## ZnScInS4 in Imma
DD-r2SCANH with spin-orbit coupling results
minimum direct energy gap less the fundamental gap with the dielectric-dependent hybrid DD-r²SCANH: 0.00 eV

## Li3Mg2ZnN3 in Imm2
DD-r2SCANH with spin-orbit coupling results
minimum direct energy gap less the fundamental gap with the dielectric-dependent hybrid DD-r²SCANH: 0.00 eV

## TlGa(SeO4)2 in P321
DD-r2SCANH with spin-orbit coupling results
minimum direct energy gap less the fundamental gap with the dielectric-dependent hybrid DD-r²SCANH: 0.60 eV

## ScSeI in Pmmn
DD-r2SCANH with spin-orbit coupling results
minimum direct energy gap less the fundamental gap with the dielectric-dependent hybrid DD-r²SCANH: 0.08 eV

## Pb2MgTeO6 in R3
DD-r2SCANH with spin-orbit coupling results
minimum direct energy gap less the fundamental gap with the dielectric-dependent hybrid DD-r²SCANH: 0.00 eV

## CsAuTeS2 in C2/c
DD-r2SCANH with spin-orbit coupling results
minimum direct energy gap less the fundamental gap with the dielectric-dependent hybrid DD-r²SCANH: 0.32 eV

## YAcNb2O8 in I-4
DD-r2SCANH with spin-orbit coupling results
minimum direct energy gap less the fundamental gap with the dielectric-dependent hybrid DD-r²SCANH: 0.17 eV

## lutetium oxide chloride in R-3m
DD-r2SCANH with spin-orbit coupling results
minimum direct energy gap less the fundamental gap with the dielectric-dependent hybrid DD-r²SCANH: 0.30 eV

## K2GeO3 in Cmc21
DD-r2SCANH with spin-orbit coupling results
minimum direct energy gap less the fundamental gap with the dielectric-dependent hybrid DD-r²SCANH: 0.11 eV

## Na2(ClO4)F in Ima2
DD-r2SCANH results
minimum direct energy gap less the fundamental gap with the dielectric-dependent hybrid DD-r²SCANH: 0.00 eV

## BiNbSiO6 in P312
DD-r2SCANH with spin-orbit coupling results
minimum direct energy gap less the fundamental gap with the dielectric-dependent hybrid DD-r²SCANH: 0.13 eV

## CsAs4O6Cl in R3m
DD-r2SCANH with spin-orbit coupling results
minimum direct energy gap less the fundamental gap with the dielectric-dependent hybrid DD-r²SCANH: 0.25 eV

## phosphorus(V) oxide in I213
DD-r2SCANH results
minimum direct energy gap less the fundamental gap with the dielectric-dependent hybrid DD-r²SCANH: 0.19 eV

## Cs2PdI4 in P4/mmm
DD-r2SCANH with spin-orbit coupling results
minimum direct energy gap less the fundamental gap with the dielectric-dependent hybrid DD-r²SCANH: 0.34 eV

## Li5CuO3 in Cmme
DD-r2SCANH with spin-orbit coupling results
minimum direct energy gap less the fundamental gap with the dielectric-dependent hybrid DD-r²SCANH: 0.00 eV

## Pb2CdF6 in Immm
DD-r2SCANH with spin-orbit coupling results
minimum direct energy gap less the fundamental gap with the dielectric-dependent hybrid DD-r²SCANH: 0.33 eV